{"formula": "Co3RhSe8", "sg": "C2/m", "xc": "r2SCAN+rVV10", "Co 3d orbital occupancy per atom": 7.7, "normalized first moment of the occupied Co 3d projected density of states about E_F [eV]": -1.67, "Rh 4d orbital occupancy per atom": 7.9, "normalized first moment of the occupied Rh 4d projected density of states about E_F [eV]": -2.72, "Se 4p orbital occupancy per atom": 4.3, "normalized first moment of the occupied Se 4p projected density of states about E_F [eV]": -3.43}
{"formula": "YAuIn2", "sg": "P4/mmm", "xc": "r²SCAN", "Y 4d orbital occupancy per atom": 2.3, "normalized first moment of the occupied Y 4d projected density of states about E_F [eV]": -2.25, "Au 5d orbital occupancy per atom": 9.6, "normalized first moment of the occupied Au 5d projected density of states about E_F [eV]": -4.57, "In 5s orbital occupancy per atom": 1.2, "normalized first moment of the occupied In 5s projected density of states about E_F [eV]": -5.48}
{"formula": "trigonal SrCaZn2Ge2", "sg": "#164", "xc": "r²SCAN", "Zn 3d orbital occupancy per atom": 10, "normalized first moment of the occupied Zn 3d projected density of states about E_F [eV]": -7.89, "Ge 4s orbital occupancy per atom": 1.7, "normalized first moment of the occupied Ge 4s projected density of states about E_F [eV]": -8.77, "Ge 4p orbital occupancy per atom": 4.3, "normalized first moment of the occupied Ge 4p projected density of states about E_F [eV]": -2.41}
{"formula": "hexagonal Hf6ZnAs2", "sg": "#189", "xc": "r²SCAN", "Hf 5d orbital occupancy per atom": 3.2, "normalized first moment of the occupied Hf 5d projected density of states about E_F [eV]": -1.87, "Zn 3d orbital occupancy per atom": 9.9, "normalized first moment of the occupied Zn 3d projected density of states about E_F [eV]": -7.45, "As 4s orbital occupancy per atom": 1.5, "normalized first moment of the occupied As 4s projected density of states about E_F [eV]": -12.00}
{"formula": "triclinic Pd2CuAg3", "sg": "#2", "xc": "r²SCAN", "Pd 4d orbital occupancy per atom": 9.5, "normalized first moment of the occupied Pd 4d projected density of states about E_F [eV]": -2.28, "Cu 3d orbital occupancy per atom": 9.8, "normalized first moment of the occupied Cu 3d projected density of states about E_F [eV]": -2.20, "Ag 4d orbital occupancy per atom": 9.9, "normalized first moment of the occupied Ag 4d projected density of states about E_F [eV]": -4.68}
{"formula": "cubic Nb6IrAu", "sg": "#200", "xc": "r²SCAN", "Nb 4d orbital occupancy per atom": 4.2, "normalized first moment of the occupied Nb 4d projected density of states about E_F [eV]": -2.28, "Ir 5d orbital occupancy per atom": 7.8, "normalized first moment of the occupied Ir 5d projected density of states about E_F [eV]": -3.60, "Au 5d orbital occupancy per atom": 9.4, "normalized first moment of the occupied Au 5d projected density of states about E_F [eV]": -5.79}
{"formula": "Cs3Ca2MgCl9", "sg": "P-3m1", "xc": "r2SCAN+rVV10", "Cs 5p orbital occupancy per atom": 6.0, "centre of gravity of the occupied Cs 5p states with respect to the top of the valence band [eV]": -5.80, "Cl 3p orbital occupancy per atom": 5.8, "centre of gravity of the occupied Cl 3p states with respect to the top of the valence band [eV]": -1.09}
{"formula": "orthorhombic Tl2GeTe3", "sg": "#62", "xc": "r2SCAN+rVV10", "Tl 6s orbital occupancy per atom": 1.9, "centre of gravity of the occupied Tl 6s states with respect to the top of the valence band [eV]": -4.99, "Tl 6p orbital occupancy per atom": 1.2, "Ge 4s orbital occupancy per atom": 1.5, "centre of gravity of the occupied Ge 4s states with respect to the top of the valence band [eV]": -9.20, "Ge 4p orbital occupancy per atom": 2.4}
{"formula": "Sc3Rh3Ge2Si", "sg": "P-62m", "xc": "r²SCAN", "Sc 3d orbital occupancy per atom": 1.9, "normalized first moment of the occupied Sc 3d projected density of states about E_F [eV]": -2.30, "Rh 4d orbital occupancy per atom": 8.3, "normalized first moment of the occupied Rh 4d projected density of states about E_F [eV]": -2.98, "Ge 4s orbital occupancy per atom": 1.4, "normalized first moment of the occupied Ge 4s projected density of states about E_F [eV]": -9.20}
{"formula": "Sc4Mo2Ga3C3", "sg": "C2/c", "xc": "r²SCAN", "Ga 4p orbital occupancy per atom": 2.3, "normalized first moment of the occupied Ga 4p projected density of states about E_F [eV]": -2.51, "C 2p orbital occupancy per atom": 3.3, "normalized first moment of the occupied C 2p projected density of states about E_F [eV]": -3.44}
{"formula": "C12H17ClO3", "sg": "P-1", "xc": "r2SCAN+rVV10", "C 2p orbital occupancy per atom": 2.8, "centre of gravity of the occupied C 2p states with respect to the top of the valence band [eV]": -4.72, "H 1s orbital occupancy per atom": 0.7, "centre of gravity of the occupied H 1s states with respect to the top of the valence band [eV]": -5.00, "O 2p orbital occupancy per atom": 4.7, "centre of gravity of the occupied O 2p states with respect to the top of the valence band [eV]": -3.47}
{"formula": "triclinic RbPuSn2Br8", "sg": "#2", "xc": "r2SCAN+U", "Rb 4p orbital occupancy per atom": 6.0, "centre of gravity of the occupied Rb 4p states with respect to the top of the valence band [eV]": -9.82, "Pu 6d orbital occupancy per atom": 1.8, "Pu 5f orbital occupancy per atom": 5.2, "centre of gravity of the occupied Pu 5f states with respect to the top of the valence band [eV]": -0.69, "Sn 5s orbital occupancy per atom": 1.9}
{"formula": "triclinic RbAlAs2O7", "sg": "#2", "xc": "r²SCAN", "As 4p orbital occupancy per atom": 1.2, "centre of gravity of the occupied As 4p states with respect to the top of the valence band [eV]": -4.81, "O 2p orbital occupancy per atom": 5.0, "centre of gravity of the occupied O 2p states with respect to the top of the valence band [eV]": -2.35}
{"formula": "tetragonal Ca2La4Bi3N2", "sg": "#139", "xc": "r2SCAN+rVV10", "La 5d orbital occupancy per atom": 1.8, "normalized first moment of the occupied La 5d projected density of states about E_F [eV]": -2.56, "La 4f orbital occupancy per atom": 0.2, "normalized first moment of the occupied La 4f projected density of states about E_F [eV]": -2.03, "Bi 6s orbital occupancy per atom": 1.7, "normalized first moment of the occupied Bi 6s projected density of states about E_F [eV]": -10.66}
{"formula": "tetragonal URu2Zn", "sg": "#123", "xc": "r²SCAN", "Zn 3d orbital occupancy per atom": 9.9, "normalized first moment of the occupied Zn 3d projected density of states about E_F [eV]": -7.56}
{"formula": "tetragonal Pd7GaAs2Te2", "sg": "#139", "xc": "r²SCAN", "Pd 4d orbital occupancy per atom": 9.2, "normalized first moment of the occupied Pd 4d projected density of states about E_F [eV]": -3.29, "Ga 4s orbital occupancy per atom": 1.3, "normalized first moment of the occupied Ga 4s projected density of states about E_F [eV]": -6.47, "Ga 4p orbital occupancy per atom": 2.0, "normalized first moment of the occupied Ga 4p projected density of states about E_F [eV]": -3.87}
{"formula": "Ba2Zn2Ga", "sg": "C2/m", "xc": "r²SCAN", "Ba 5p orbital occupancy per atom": 6.0, "normalized first moment of the occupied Ba 5p projected density of states about E_F [eV]": -14.05, "Zn 3d orbital occupancy per atom": 10, "normalized first moment of the occupied Zn 3d projected density of states about E_F [eV]": -7.20, "Ga 4s orbital occupancy per atom": 1.7, "normalized first moment of the occupied Ga 4s projected density of states about E_F [eV]": -5.72}
{"formula": "hexagonal Sc3PdAl3Ge2", "sg": "#189", "xc": "r²SCAN", "Ge 4s orbital occupancy per atom": 1.3, "normalized first moment of the occupied Ge 4s projected density of states about E_F [eV]": -9.55, "Ge 4p orbital occupancy per atom": 3.2, "normalized first moment of the occupied Ge 4p projected density of states about E_F [eV]": -3.53}
{"formula": "orthorhombic YNiGe", "sg": "#62", "xc": "r²SCAN", "Y 4d orbital occupancy per atom": 2.2, "normalized first moment of the occupied Y 4d projected density of states about E_F [eV]": -2.56, "Ni 3d orbital occupancy per atom": 8.9, "normalized first moment of the occupied Ni 3d projected density of states about E_F [eV]": -1.80, "Ge 4s orbital occupancy per atom": 1.4, "normalized first moment of the occupied Ge 4s projected density of states about E_F [eV]": -8.93}
{"formula": "HfZn", "sg": "Cmcm", "xc": "r²SCAN", "Hf 5d orbital occupancy per atom": 3.4, "normalized first moment of the occupied Hf 5d projected density of states about E_F [eV]": -1.64, "Zn 3d orbital occupancy per atom": 9.9, "normalized first moment of the occupied Zn 3d projected density of states about E_F [eV]": -7.28}
{"formula": "monoclinic InTaOI4", "sg": "#5", "xc": "r2SCAN+rVV10", "O 2p orbital occupancy per atom": 4.8, "centre of gravity of the occupied O 2p states with respect to the top of the valence band [eV]": -4.82, "I 5p orbital occupancy per atom": 5.1, "centre of gravity of the occupied I 5p states with respect to the top of the valence band [eV]": -2.63}
{"formula": "orthorhombic Ca4NF5", "sg": "#71", "xc": "r²SCAN", "N 2p orbital occupancy per atom": 4.9, "centre of gravity of the occupied N 2p states with respect to the top of the valence band [eV]": -0.47, "F 2p orbital occupancy per atom": 5.8, "centre of gravity of the occupied F 2p states with respect to the top of the valence band [eV]": -5.86}
{"formula": "Heusler Pd2ZrAl", "sg": "#225", "xc": "r²SCAN", "Pd 4d orbital occupancy per atom": 9.2, "normalized first moment of the occupied Pd 4d projected density of states about E_F [eV]": -3.80, "Zr 4d orbital occupancy per atom": 2.9, "normalized first moment of the occupied Zr 4d projected density of states about E_F [eV]": -2.95, "Al 3p orbital occupancy per atom": 2.4, "normalized first moment of the occupied Al 3p projected density of states about E_F [eV]": -3.11}
{"formula": "tetragonal Y2RuGa4Ge2", "sg": "#139", "xc": "r²SCAN", "Y 4d orbital occupancy per atom": 2.2, "normalized first moment of the occupied Y 4d projected density of states about E_F [eV]": -2.60, "Ru 4d orbital occupancy per atom": 7.6, "normalized first moment of the occupied Ru 4d projected density of states about E_F [eV]": -2.45, "Ga 4s orbital occupancy per atom": 1.0, "normalized first moment of the occupied Ga 4s projected density of states about E_F [eV]": -6.73}
{"formula": "trigonal Y2Sc4Se9", "sg": "#165", "xc": "r2SCAN+rVV10", "Y 4d orbital occupancy per atom": 1.7, "Sc 3d orbital occupancy per atom": 1.6, "Se 4p orbital occupancy per atom": 4.8, "centre of gravity of the occupied Se 4p states with respect to the top of the valence band [eV]": -2.11}
{"formula": "monoclinic Ir5CuGa6", "sg": "#10", "xc": "r²SCAN", "Ga 4p orbital occupancy per atom": 2.2, "normalized first moment of the occupied Ga 4p projected density of states about E_F [eV]": -5.11}
{"formula": "monoclinic germanium antimonide", "sg": "#12", "xc": "r2SCAN+rVV10", "Sb 5p orbital occupancy per atom": 3.2, "centre of gravity of the occupied Sb 5p states with respect to the top of the valence band [eV]": -3.30}
{"formula": "monoclinic Li3Ra2TaN4", "sg": "#15", "xc": "r²SCAN", "Ta 5d orbital occupancy per atom": 3.1, "centre of gravity of the occupied Ta 5d states with respect to the top of the valence band [eV]": -2.33, "N 2p orbital occupancy per atom": 4.6, "centre of gravity of the occupied N 2p states with respect to the top of the valence band [eV]": -1.42}
{"formula": "tetragonal ScHfIr6", "sg": "#123", "xc": "r²SCAN", "Sc 3d orbital occupancy per atom": 1.9, "normalized first moment of the occupied Sc 3d projected density of states about E_F [eV]": -2.74, "Hf 5d orbital occupancy per atom": 3.1, "normalized first moment of the occupied Hf 5d projected density of states about E_F [eV]": -3.33, "Ir 5d orbital occupancy per atom": 7.9, "normalized first moment of the occupied Ir 5d projected density of states about E_F [eV]": -2.98}
{"formula": "tetragonal TiCoGa5", "sg": "#123", "xc": "r²SCAN", "Ga 4p orbital occupancy per atom": 2.1, "normalized first moment of the occupied Ga 4p projected density of states about E_F [eV]": -4.50}
{"formula": "cubic TaFeIrAl", "sg": "#216", "xc": "r²SCAN", "Al 3p orbital occupancy per atom": 2.5, "normalized first moment of the occupied Al 3p projected density of states about E_F [eV]": -4.16}
{"formula": "trigonal TbAlTeO6", "sg": "#149", "xc": "r²SCAN", "Te 5p orbital occupancy per atom": 1.3, "centre of gravity of the occupied Te 5p states with respect to the top of the valence band [eV]": -4.96, "O 2p orbital occupancy per atom": 5.0, "centre of gravity of the occupied O 2p states with respect to the top of the valence band [eV]": -2.08}